cubic Sc2O3 in Ia-3, Zr_Sc–N_O, C1 geometry, q = -2
functional: PBEsol at r²SCAN's lattice
interatomic distance d_N–Sc from the defect N, averaged over 3 adjacent Sc atoms: 2.091 Å